Relaxed structures from a DFT study of these cases:
- a 2-atom Al cluster on β-Si3N4(10-10) with 4.5 NH2 and 4.5 NH per nm²
- a single Al adatom on β-Si3N4(10-10) with 4.5 NH2 and 4.5 NH per nm²
- a 3-atom Al cluster on β-Si3N4(10-10) with 4.5 NH2 and 4.5 NH per nm²
- a 4-atom Al cluster on β-Si3N4(10-10) with 4.5 NH2 and 4.5 NH per nm²
- a 5-atom Al cluster on β-Si3N4(10-10) with 4.5 NH2 and 4.5 NH per nm²
- a 6-atom Al cluster on β-Si3N4(10-10) with 4.5 NH2 and 4.5 NH per nm²

They can include metastable forms and reference structures, such as a clean host or a free molecule. Learned potentials proposed many of the starting structures, and made any amorphous part.

A slab (AlH30N54Si36, net moment 1 μB), relaxed in r2SCAN+rVV10 with the first 48 atoms held:
121
Lattice="11.5584 0 0 -1.5723 11.451 0 0 0 27.6" pbc="T T F"
H 10.956 0.417 2
H 8.768 2.326 2
H 6.58 4.234 2
H 4.391 6.142 2
H 2.203 8.051 2
H 0.014 9.96 2
H 4.838 0.961 3.159
H 2.649 2.87 3.159
H 0.461 4.778 3.159
H 9.831 6.686 3.159
H 7.642 8.595 3.159
H 5.454 10.504 3.159
Si 10.872 0.317 3.477
Si 8.683 2.225 3.477
Si 6.495 4.134 3.477
Si 4.306 6.042 3.477
Si 2.118 7.951 3.477
Si -0.071 9.859 3.477
N 5.232 0.477 3.956
N 9.247 0.663 3.975
N 3.044 2.386 3.956
N 7.058 2.571 3.975
N 0.855 4.294 3.956
N 4.87 4.48 3.975
N 10.225 6.203 3.956
N 2.681 6.388 3.975
N 8.037 8.111 3.956
N 0.493 8.297 3.975
N 5.848 10.02 3.956
N 9.863 10.205 3.975
N 0.355 1.511 4.179
N 9.725 3.42 4.179
N 7.536 5.328 4.179
N 5.348 7.237 4.179
N 3.159 9.145 4.179
N 0.971 11.054 4.179
Si 1.998 1.186 4.629
Si -0.19 3.095 4.629
Si 9.18 5.004 4.629
Si 6.991 6.912 4.629
Si 4.803 8.82 4.629
Si 2.614 10.729 4.629
Si 6.138 1.516 4.997
Si 3.95 3.425 4.997
Si 1.761 5.333 4.997
Si -0.427 7.242 4.997
Si 8.943 9.15 4.997
Si 6.754 11.059 4.997
N 7.252 0.602 5.947
N 5.063 2.511 5.946
N 2.876 4.414 5.939
N 0.686 6.317 5.939
N 10.061 8.232 5.95
N 7.867 10.143 5.945
N 2.123 1.276 6.36
N -0.061 3.197 6.36
N 9.286 5.083 6.354
N 7.1 6.991 6.357
N 4.929 8.91 6.36
N 2.739 10.816 6.363
Si 3.257 0.377 7.31
Si 1.062 2.283 7.312
Si 10.425 4.187 7.312
Si 8.236 6.086 7.313
Si 6.056 7.997 7.315
Si 3.874 9.909 7.312
Si 7.386 0.749 7.671
Si 5.2 2.656 7.67
Si 3.011 4.552 7.657
Si 0.819 6.461 7.657
Si 10.187 8.363 7.683
Si 7.999 10.284 7.668
N 9.024 0.416 8.144
N 6.835 2.328 8.139
N 4.645 4.235 8.143
N 2.462 6.132 8.108
N 0.294 8.048 8.122
N 9.645 9.96 8.122
N 4.165 1.442 8.307
N 1.988 3.339 8.289
N -0.22 5.264 8.275
N 9.141 7.162 8.279
N 6.955 9.079 8.301
N 4.769 10.99 8.305
N 0.172 1.249 8.39
N 9.538 3.158 8.39
N 7.344 5.063 8.397
N 5.158 6.976 8.402
N 2.983 8.877 8.396
N 0.789 10.798 8.396
Si 3.513 7.287 8.827
Si 1.337 9.22 8.816
Si -0.855 11.118 8.818
Si 10.092 1.581 8.854
Si 7.905 3.484 8.865
Si 5.714 5.392 8.858
H 4.529 0.994 9.138
H 2.26 2.955 9.182
H 7.222 8.716 9.208
H 5.097 10.568 9.164
H -0.396 5.259 9.27
H 9.174 7.049 9.291
N 3.241 7.064 10.525
N 10.049 1.308 10.563
N 7.854 3.195 10.565
N 5.661 5.116 10.563
N 1.165 9.104 10.575
N -0.964 10.867 10.567
H 2.788 6.217 10.831
H 9.118 1.457 10.942
H 1.731 8.305 10.881
H 9.68 11.238 10.86
H 6.944 3.415 10.958
H 4.756 5.165 11.006
H 1.577 9.907 11.043
H 10.68 1.903 11.088
H 8.55 3.706 11.096
H 6.328 5.641 11.116
H -0.284 11.423 11.081
H 3.907 7.39 11.21
Al -0.792 8.899 11.494

A slab (AlH30N54Si36, net moment 1 μB), relaxed in r2SCAN+rVV10 with the first 48 atoms held:
121
Lattice="11.5584 0 0 -1.5723 11.451 0 0 0 27.6" pbc="T T F"
H 10.956 0.417 2
H 8.768 2.326 2
H 6.58 4.234 2
H 4.391 6.142 2
H 2.203 8.051 2
H 0.014 9.96 2
H 4.838 0.961 3.159
H 2.649 2.87 3.159
H 0.461 4.778 3.159
H 9.831 6.686 3.159
H 7.642 8.595 3.159
H 5.454 10.504 3.159
Si 10.872 0.317 3.477
Si 8.683 2.225 3.477
Si 6.495 4.134 3.477
Si 4.306 6.042 3.477
Si 2.118 7.951 3.477
Si -0.071 9.859 3.477
N 5.232 0.477 3.956
N 9.247 0.663 3.975
N 3.044 2.386 3.956
N 7.058 2.571 3.975
N 0.855 4.294 3.956
N 4.87 4.48 3.975
N 10.225 6.203 3.956
N 2.681 6.388 3.975
N 8.037 8.111 3.956
N 0.493 8.297 3.975
N 5.848 10.02 3.956
N 9.863 10.205 3.975
N 0.355 1.511 4.179
N 9.725 3.42 4.179
N 7.536 5.328 4.179
N 5.348 7.237 4.179
N 3.159 9.145 4.179
N 0.971 11.054 4.179
Si 1.998 1.186 4.629
Si -0.19 3.095 4.629
Si 9.18 5.004 4.629
Si 6.991 6.912 4.629
Si 4.803 8.82 4.629
Si 2.614 10.729 4.629
Si 6.138 1.516 4.997
Si 3.95 3.425 4.997
Si 1.761 5.333 4.997
Si -0.427 7.242 4.997
Si 8.943 9.15 4.997
Si 6.754 11.059 4.997
N 7.25 0.595 5.947
N 5.058 2.496 5.931
N 2.872 4.409 5.938
N 10.056 8.225 5.949
N 7.865 10.138 5.95
N 0.691 6.32 5.951
N 2.145 1.323 6.366
N -0.067 3.208 6.364
N 9.283 5.093 6.356
N 7.093 6.991 6.353
N 4.913 8.903 6.353
N 2.745 10.839 6.358
Si 3.215 0.34 7.301
Si 1.033 2.255 7.308
Si 10.398 4.172 7.312
Si 8.213 6.075 7.31
Si 6.026 7.974 7.31
Si 3.841 9.88 7.306
Si 5.194 2.651 7.641
Si 7.37 0.723 7.672
Si 3.017 4.576 7.652
Si 0.82 6.457 7.681
Si 10.174 8.362 7.68
Si 7.984 10.27 7.681
N 6.805 2.301 8.125
N 4.649 4.223 8.055
N 8.99 0.393 8.171
N 2.459 6.123 8.157
N 0.245 8.013 8.169
N 9.613 9.932 8.153
N 0.116 1.21 8.316
N -0.189 5.196 8.307
N 9.147 7.13 8.284
N 2.94 8.849 8.347
N 6.922 9.066 8.282
N 0.739 10.738 8.305
N 4.707 10.994 8.306
N 4.122 1.437 8.36
N 9.497 3.143 8.371
N 1.985 3.317 8.369
N 7.329 5.051 8.396
N 5.148 6.942 8.381
Si 5.684 5.366 8.847
H 4.755 0.816 8.878
Si 10.072 1.567 8.861
Si 7.868 3.462 8.851
H 1.279 3.842 8.897
Si 3.53 7.312 8.904
Si 1.322 9.192 8.85
Si -0.866 11.106 8.856
H -0.589 5.4 9.214
H 4.967 10.616 9.209
H 8.939 7.141 9.273
H 6.916 8.892 9.277
Al 2.992 2.286 10.047
N 7.779 3.111 10.535
N 5.433 5.056 10.497
N -0.935 10.793 10.546
N 10.104 1.347 10.561
N 3.554 7.308 10.605
N 1.303 9.004 10.555
H 4.82 4.269 10.755
H 6.834 3.038 10.892
H 9.684 10.896 10.912
H 9.261 1.648 11.032
H 10.93 1.7 11.03
H 4.038 6.513 11.002
H 0.416 9.303 10.951
H 2.048 9.5 11.031
H -0.329 11.446 11.046
H 2.668 7.488 11.057
H 8.323 3.689 11.162
H 6.029 5.377 11.242

A slab (AlH30N54Si36, net moment 1 μB), relaxed in PBEsol with the first 48 atoms held:
121
Lattice="11.5584 0 0 -1.5723 11.451 0 0 0 27.6" pbc="T T F"
H 10.956 0.417 2
H 8.768 2.326 2
H 6.58 4.234 2
H 4.391 6.142 2
H 2.203 8.051 2
H 0.014 9.96 2
H 4.838 0.961 3.159
H 2.649 2.87 3.159
H 0.461 4.778 3.159
H 9.831 6.686 3.159
H 7.642 8.595 3.159
H 5.454 10.504 3.159
Si 10.872 0.317 3.477
Si 8.683 2.225 3.477
Si 6.495 4.134 3.477
Si 4.306 6.042 3.477
Si 2.118 7.951 3.477
Si -0.071 9.859 3.477
N 5.232 0.477 3.956
N 9.247 0.663 3.975
N 3.044 2.386 3.956
N 7.058 2.571 3.975
N 0.855 4.294 3.956
N 4.87 4.48 3.975
N 10.225 6.203 3.956
N 2.681 6.388 3.975
N 8.037 8.111 3.956
N 0.493 8.297 3.975
N 5.848 10.02 3.956
N 9.863 10.205 3.975
N 0.355 1.511 4.179
N 9.725 3.42 4.179
N 7.536 5.328 4.179
N 5.348 7.237 4.179
N 3.159 9.145 4.179
N 0.971 11.054 4.179
Si 1.998 1.186 4.629
Si -0.19 3.095 4.629
Si 9.18 5.004 4.629
Si 6.991 6.912 4.629
Si 4.803 8.82 4.629
Si 2.614 10.729 4.629
Si 6.138 1.516 4.997
Si 3.95 3.425 4.997
Si 1.761 5.333 4.997
Si -0.427 7.242 4.997
Si 8.943 9.15 4.997
Si 6.754 11.059 4.997
N 2.879 4.42 5.945
N 0.685 6.316 5.946
N 7.255 0.605 5.952
N 5.067 2.515 5.951
N 10.06 8.232 5.958
N 7.868 10.145 5.951
N 2.128 1.278 6.367
N -0.054 3.199 6.365
N 9.292 5.086 6.359
N 7.105 6.993 6.364
N 4.935 8.913 6.367
N 2.744 10.82 6.37
Si 3.265 0.385 7.324
Si 1.072 2.29 7.325
Si 10.434 4.193 7.321
Si 8.246 6.092 7.326
Si 6.065 8.003 7.328
Si 3.883 9.917 7.325
Si 7.392 0.755 7.681
Si 5.206 2.662 7.681
Si 3.016 4.556 7.67
Si 0.827 6.468 7.666
Si 10.194 8.37 7.699
Si 8.005 10.291 7.677
N 2.47 6.139 8.127
N 0.305 8.058 8.13
N 9.65 9.97 8.134
N 9.03 0.424 8.159
N 6.842 2.335 8.154
N 4.651 4.24 8.16
N 4.179 1.44 8.34
N 2.005 3.334 8.321
N -0.207 5.264 8.292
N 9.142 7.171 8.304
N 6.954 9.091 8.331
N 4.776 10.995 8.338
N 0.182 1.258 8.413
N 9.552 3.169 8.416
N 7.356 5.072 8.424
N 5.171 6.985 8.433
N 2.996 8.887 8.423
N 0.8 10.809 8.426
Si 1.345 9.227 8.846
Si -0.848 11.124 8.848
Si 10.101 1.587 8.879
Si 7.914 3.489 8.893
Si 5.723 5.396 8.886
Si 3.521 7.293 8.856
H 4.649 0.915 9.084
H 2.398 2.856 9.134
H 5.206 10.498 9.122
H 7.298 8.671 9.2
H -0.318 5.194 9.303
H 9.21 7.042 9.325
N 10.049 1.311 10.596
N 7.856 3.195 10.6
N 5.668 5.107 10.597
N 3.232 7.069 10.56
N 1.157 9.094 10.607
N -0.983 10.87 10.599
H 2.775 6.207 10.851
H 1.74 8.284 10.902
H 9.65 11.278 10.873
H 9.101 1.499 10.953
H 6.928 3.449 10.967
H 4.744 5.159 11.024
H 10.683 1.926 11.115
H 8.549 3.735 11.125
H 6.321 5.669 11.15
H 1.56 9.905 11.092
H -0.291 11.412 11.131
H 3.908 7.391 11.251
Al -0.826 8.883 11.459

A slab (AlH30N54Si36, net moment 0.9 μB), relaxed in rev-vdW-DF2 with the first 48 atoms held:
121
Lattice="11.5584 0 0 -1.5723 11.451 0 0 0 27.6" pbc="T T F"
H 10.956 0.417 2
H 8.768 2.326 2
H 6.58 4.234 2
H 4.391 6.142 2
H 2.203 8.051 2
H 0.014 9.96 2
H 4.838 0.961 3.159
H 2.649 2.87 3.159
H 0.461 4.778 3.159
H 9.831 6.686 3.159
H 7.642 8.595 3.159
H 5.454 10.504 3.159
Si 10.872 0.317 3.477
Si 8.683 2.225 3.477
Si 6.495 4.134 3.477
Si 4.306 6.042 3.477
Si 2.118 7.951 3.477
Si -0.071 9.859 3.477
N 5.232 0.477 3.956
N 9.247 0.663 3.975
N 3.044 2.386 3.956
N 7.058 2.571 3.975
N 0.855 4.294 3.956
N 4.87 4.48 3.975
N 10.225 6.203 3.956
N 2.681 6.388 3.975
N 8.037 8.111 3.956
N 0.493 8.297 3.975
N 5.848 10.02 3.956
N 9.863 10.205 3.975
N 0.355 1.511 4.179
N 9.725 3.42 4.179
N 7.536 5.328 4.179
N 5.348 7.237 4.179
N 3.159 9.145 4.179
N 0.971 11.054 4.179
Si 1.998 1.186 4.629
Si -0.19 3.095 4.629
Si 9.18 5.004 4.629
Si 6.991 6.912 4.629
Si 4.803 8.82 4.629
Si 2.614 10.729 4.629
Si 6.138 1.516 4.997
Si 3.95 3.425 4.997
Si 1.761 5.333 4.997
Si -0.427 7.242 4.997
Si 8.943 9.15 4.997
Si 6.754 11.059 4.997
N 7.254 0.602 5.958
N 5.064 2.509 5.956
N 2.875 4.414 5.951
N 0.689 6.322 5.953
N 10.064 8.236 5.96
N 7.87 10.144 5.957
N 2.122 1.28 6.368
N -0.066 3.195 6.367
N 9.287 5.088 6.365
N 7.101 6.994 6.367
N 4.928 8.91 6.369
N 2.739 10.819 6.371
Si 3.27 0.393 7.328
Si 1.071 2.296 7.329
Si 10.434 4.2 7.331
Si 8.245 6.1 7.336
Si 6.065 8.009 7.336
Si 3.885 9.925 7.331
Si 7.403 0.769 7.69
Si 5.22 2.674 7.685
Si 3.027 4.57 7.675
Si 0.836 6.479 7.68
Si 10.203 8.381 7.697
Si 8.014 10.302 7.688
N 4.668 4.259 8.148
N 2.486 6.157 8.137
N 9.047 0.44 8.165
N 6.861 2.357 8.158
N 0.309 8.071 8.155
N 9.665 9.98 8.152
N 4.177 1.463 8.32
N 1.99 3.364 8.307
N -0.209 5.28 8.301
N 9.155 7.18 8.307
N 6.969 9.095 8.322
N 4.783 11.009 8.322
N 0.192 1.278 8.444
N 9.56 3.187 8.446
N 3.004 8.906 8.449
N 0.811 10.828 8.447
N 7.363 5.094 8.457
N 5.182 7.002 8.461
Si 10.106 1.603 8.904
Si 7.921 3.508 8.923
Si 5.723 5.406 8.908
Si 3.531 7.311 8.885
Si 1.355 9.245 8.866
Si -0.837 11.142 8.865
H 4.423 1.096 9.24
H 5.02 10.648 9.246
H 2.125 3.075 9.275
H -0.325 5.208 9.312
H 9.173 7.048 9.324
H 7.167 8.772 9.27
N 10.048 1.307 10.622
N 7.859 3.196 10.629
N 5.601 5.069 10.605
N 3.231 7.106 10.594
N 1.17 9.113 10.638
N -0.961 10.883 10.627
H 2.877 6.194 10.884
H 1.757 8.303 10.928
H 9.675 11.279 10.907
H 9.099 1.45 10.987
H 6.937 3.431 11.01
H 4.681 4.851 10.987
H 1.594 9.927 11.107
H -0.27 11.448 11.137
H 10.663 1.928 11.159
H 8.554 3.722 11.168
H 6.119 5.662 11.257
H 3.945 7.42 11.252
Al -0.791 8.913 11.545

A slab (Al2H30N54Si36), relaxed in r2SCAN+rVV10 with the first 48 atoms held:
122
Lattice="11.5584 0 0 -1.5723 11.451 0 0 0 27.6" pbc="T T F"
H 10.956 0.417 2
H 8.768 2.326 2
H 6.58 4.234 2
H 4.391 6.142 2
H 2.203 8.051 2
H 0.014 9.96 2
H 4.838 0.961 3.159
H 2.649 2.87 3.159
H 0.461 4.778 3.159
H 9.831 6.686 3.159
H 7.642 8.595 3.159
H 5.454 10.504 3.159
Si 10.872 0.317 3.477
Si 8.683 2.225 3.477
Si 6.495 4.134 3.477
Si 4.306 6.042 3.477
Si 2.118 7.951 3.477
Si -0.071 9.859 3.477
N 5.232 0.477 3.956
N 9.247 0.663 3.975
N 3.044 2.386 3.956
N 7.058 2.571 3.975
N 0.855 4.294 3.956
N 4.87 4.48 3.975
N 10.225 6.203 3.956
N 2.681 6.388 3.975
N 8.037 8.111 3.956
N 0.493 8.297 3.975
N 5.848 10.02 3.956
N 9.863 10.205 3.975
N 0.355 1.511 4.179
N 9.725 3.42 4.179
N 7.536 5.328 4.179
N 5.348 7.237 4.179
N 3.159 9.145 4.179
N 0.971 11.054 4.179
Si 1.998 1.186 4.629
Si -0.19 3.095 4.629
Si 9.18 5.004 4.629
Si 6.991 6.912 4.629
Si 4.803 8.82 4.629
Si 2.614 10.729 4.629
Si 6.138 1.516 4.997
Si 3.95 3.425 4.997
Si 1.761 5.333 4.997
Si -0.427 7.242 4.997
Si 8.943 9.15 4.997
Si 6.754 11.059 4.997
N 7.252 0.592 5.948
N 5.059 2.504 5.947
N 2.871 4.414 5.947
N 0.682 6.313 5.933
N 10.054 8.226 5.939
N 7.872 10.136 5.952
N 2.109 1.27 6.355
N -0.059 3.206 6.361
N 9.327 5.136 6.365
N 7.116 7.023 6.36
N 4.909 8.907 6.354
N 2.719 10.808 6.352
Si 3.222 0.337 7.311
Si 1.039 2.244 7.311
Si 10.392 4.148 7.295
Si 8.2 6.059 7.297
Si 6.021 7.986 7.313
Si 3.836 9.888 7.309
Si 0.835 6.481 7.636
Si 7.369 0.724 7.68
Si 5.175 2.633 7.679
Si 2.997 4.545 7.674
Si 10.2 8.399 7.651
Si 7.999 10.276 7.683
N 6.804 2.292 8.147
N 2.435 6.124 8.135
N 0.266 8.033 8.071
N 9.001 0.386 8.167
N 4.613 4.208 8.162
N 9.639 9.941 8.153
N 4.11 1.434 8.283
N 9.494 3.114 8.319
N 1.894 3.37 8.309
N 7.298 5.019 8.312
N 7 9.007 8.301
N 4.768 10.944 8.281
N 0.137 1.214 8.35
N -0.253 5.259 8.37
N 5.127 6.949 8.362
N 9.175 7.115 8.364
N 2.948 8.863 8.383
N 0.768 10.752 8.376
Si 10.078 1.559 8.863
Si 7.876 3.461 8.861
H 0.398 4.622 8.854
Si 5.694 5.375 8.871
Si 3.508 7.287 8.87
H 8.464 7.629 8.903
Si 1.313 9.181 8.857
Si -0.846 11.125 8.908
H 2.171 2.985 9.204
H 4.152 1.225 9.271
H 6.678 9.13 9.253
H 4.642 10.883 9.281
Al 10.18 6.102 9.892
N 7.821 3.155 10.546
N 1.121 8.826 10.502
N 10.066 1.375 10.561
N 5.722 5.124 10.556
N 3.473 6.983 10.557
N -0.827 11.114 10.608
H 0.301 8.278 10.812
H 6.874 3.235 10.903
H 9.19 1.682 10.976
H 10.836 1.818 11.048
H 4.86 5.338 11.039
H 6.52 5.533 11.046
H 2.574 7.161 10.987
H -0.371 10.309 11.015
H 9.833 11.264 11.049
H 8.382 3.846 11.05
H 4.204 7.416 11.107
H 1.597 9.307 11.249
Al 9.094 7.329 11.803

A slab (Al2H30N54Si36, net moment 2 μB), relaxed in r2SCAN+rVV10 with the first 48 atoms held:
122
Lattice="11.5584 0 0 -1.5723 11.451 0 0 0 27.6" pbc="T T F"
H 10.956 0.417 2
H 8.768 2.326 2
H 6.58 4.234 2
H 4.391 6.142 2
H 2.203 8.051 2
H 0.014 9.96 2
H 4.838 0.961 3.159
H 2.649 2.87 3.159
H 0.461 4.778 3.159
H 9.831 6.686 3.159
H 7.642 8.595 3.159
H 5.454 10.504 3.159
Si 10.872 0.317 3.477
Si 8.683 2.225 3.477
Si 6.495 4.134 3.477
Si 4.306 6.042 3.477
Si 2.118 7.951 3.477
Si -0.071 9.859 3.477
N 5.232 0.477 3.956
N 9.247 0.663 3.975
N 3.044 2.386 3.956
N 7.058 2.571 3.975
N 0.855 4.294 3.956
N 4.87 4.48 3.975
N 10.225 6.203 3.956
N 2.681 6.388 3.975
N 8.037 8.111 3.956
N 0.493 8.297 3.975
N 5.848 10.02 3.956
N 9.863 10.205 3.975
N 0.355 1.511 4.179
N 9.725 3.42 4.179
N 7.536 5.328 4.179
N 5.348 7.237 4.179
N 3.159 9.145 4.179
N 0.971 11.054 4.179
Si 1.998 1.186 4.629
Si -0.19 3.095 4.629
Si 9.18 5.004 4.629
Si 6.991 6.912 4.629
Si 4.803 8.82 4.629
Si 2.614 10.729 4.629
Si 6.138 1.516 4.997
Si 3.95 3.425 4.997
Si 1.761 5.333 4.997
Si -0.427 7.242 4.997
Si 8.943 9.15 4.997
Si 6.754 11.059 4.997
N 7.253 0.601 5.949
N 5.063 2.51 5.947
N 2.875 4.412 5.941
N 0.688 6.319 5.944
N 10.065 8.237 5.946
N 7.869 10.143 5.949
N 2.124 1.283 6.359
N -0.068 3.195 6.359
N 9.284 5.082 6.351
N 7.094 6.99 6.354
N 4.928 8.911 6.359
N 2.74 10.819 6.362
Si 3.266 0.39 7.306
Si 1.063 2.289 7.309
Si 10.421 4.187 7.315
Si 8.227 6.078 7.306
Si 6.052 7.993 7.316
Si 3.879 9.914 7.309
Si 7.387 0.752 7.675
Si 5.205 2.664 7.673
Si 3.017 4.558 7.66
Si 0.812 6.45 7.667
Si 10.18 8.355 7.673
Si 7.991 10.279 7.675
N 6.837 2.329 8.142
N 4.649 4.243 8.144
N 2.459 6.135 8.118
N 0.284 8.046 8.135
N 9.643 9.953 8.135
N 9.025 0.412 8.154
N 4.171 1.445 8.302
N 1.985 3.348 8.276
N -0.23 5.261 8.285
N 9.134 7.161 8.259
N 6.953 9.073 8.303
N 4.772 10.989 8.306
N 0.174 1.253 8.393
N 9.534 3.155 8.387
N 7.343 5.061 8.393
N 5.153 6.976 8.402
N 2.981 8.88 8.391
N 0.79 10.802 8.385
Si 3.514 7.287 8.833
Si 1.341 9.223 8.786
Si -0.854 11.124 8.793
Si 10.088 1.586 8.858
Si 7.904 3.487 8.878
Si 5.719 5.395 8.875
H 4.502 1.024 9.159
H 7.185 8.726 9.228
H 5.093 10.572 9.169
H 2.058 3.118 9.255
H -0.46 5.305 9.274
H 9.119 7.03 9.272
N 3.243 7.099 10.536
N 10.075 1.31 10.57
N 7.863 3.185 10.57
N 5.68 5.129 10.571
N 1.179 9.134 10.573
N -0.95 10.87 10.57
H 9.686 11.254 10.847
H 9.139 1.441 10.947
H 2.778 6.261 10.852
H 1.736 8.316 10.865
H 1.292 0.03 11.04
H 6.938 3.345 10.954
H 4.795 5.165 11.05
H 1.663 9.93 10.988
H 10.665 1.968 11.072
H 8.5 3.782 11.096
H 6.395 5.602 11.118
H 3.955 7.382 11.194
Al -0.711 8.971 11.362
Al 9.541 6.828 11.794

A slab (Al2H30N54Si36, net moment 2 μB), relaxed in r2SCAN+rVV10 with the first 48 atoms held:
122
Lattice="11.5584 0 0 -1.5723 11.451 0 0 0 27.6" pbc="T T F"
H 10.956 0.417 2
H 8.768 2.326 2
H 6.58 4.234 2
H 4.391 6.142 2
H 2.203 8.051 2
H 0.014 9.96 2
H 4.838 0.961 3.159
H 2.649 2.87 3.159
H 0.461 4.778 3.159
H 9.831 6.686 3.159
H 7.642 8.595 3.159
H 5.454 10.504 3.159
Si 10.872 0.317 3.477
Si 8.683 2.225 3.477
Si 6.495 4.134 3.477
Si 4.306 6.042 3.477
Si 2.118 7.951 3.477
Si -0.071 9.859 3.477
N 5.232 0.477 3.956
N 9.247 0.663 3.975
N 3.044 2.386 3.956
N 7.058 2.571 3.975
N 0.855 4.294 3.956
N 4.87 4.48 3.975
N 10.225 6.203 3.956
N 2.681 6.388 3.975
N 8.037 8.111 3.956
N 0.493 8.297 3.975
N 5.848 10.02 3.956
N 9.863 10.205 3.975
N 0.355 1.511 4.179
N 9.725 3.42 4.179
N 7.536 5.328 4.179
N 5.348 7.237 4.179
N 3.159 9.145 4.179
N 0.971 11.054 4.179
Si 1.998 1.186 4.629
Si -0.19 3.095 4.629
Si 9.18 5.004 4.629
Si 6.991 6.912 4.629
Si 4.803 8.82 4.629
Si 2.614 10.729 4.629
Si 6.138 1.516 4.997
Si 3.95 3.425 4.997
Si 1.761 5.333 4.997
Si -0.427 7.242 4.997
Si 8.943 9.15 4.997
Si 6.754 11.059 4.997
N 2.878 4.418 5.944
N 7.867 10.135 5.938
N 7.249 0.601 5.952
N 5.071 2.515 5.953
N 0.693 6.327 5.951
N 10.063 8.226 5.951
N 7.102 6.998 6.347
N 4.906 8.914 6.347
N 2.111 1.278 6.36
N -0.071 3.191 6.36
N 9.294 5.101 6.359
N 2.728 10.823 6.36
Si 3.234 0.367 7.315
Si 1.039 2.264 7.321
Si 10.422 4.183 7.314
Si 8.245 6.111 7.307
Si 6.057 8.019 7.278
Si 3.868 9.925 7.307
Si 7.391 0.732 7.681
Si 5.204 2.633 7.68
Si 2.997 4.539 7.663
Si 0.81 6.47 7.676
Si 10.187 8.374 7.681
Si 7.999 10.273 7.664
N 9.031 0.404 8.122
N 2.458 6.126 8.141
N 9.639 9.954 8.122
N 6.843 2.316 8.18
N 4.639 4.217 8.154
N 0.276 8.05 8.174
N 4.155 1.434 8.304
N 1.972 3.333 8.289
N -0.217 5.256 8.277
N 5.138 6.971 8.325
N 9.149 7.167 8.295
N 6.954 9.07 8.257
N 4.766 10.985 8.305
N 0.154 1.251 8.417
N 9.532 3.163 8.399
N 7.333 5.081 8.38
N 2.968 8.89 8.383
N 0.768 10.803 8.401
Si 5.702 5.415 8.776
Si 3.516 7.319 8.772
Si 10.06 1.572 8.872
Si 7.896 3.51 8.866
Si 1.332 9.233 8.868
Si -0.88 11.11 8.872
H 4.459 1.017 9.173
H 2.195 2.975 9.206
H 4.992 10.629 9.231
H -0.352 5.195 9.275
H 8.844 7.262 9.259
H 6.883 8.928 9.27
N 9.75 1.381 10.544
N -1.012 10.761 10.543
N 7.694 3.525 10.591
N 5.545 5.375 10.572
N 3.496 7.136 10.567
N 1.382 9.024 10.591
H 4.74 4.808 10.833
H 3.054 6.251 10.812
H 9.468 0.464 10.883
H 6.34 4.804 10.906
H 2.809 7.834 10.903
H 9.656 10.413 10.892
H 7.866 2.612 11.003
H 8.352 4.159 11.038
H 0.459 9.091 11.008
H 1.95 9.738 11.041
H 10.331 1.839 11.231
H -0.59 11.371 11.228
Al 5.372 7.255 11.39
Al 6.958 9.19 11.794
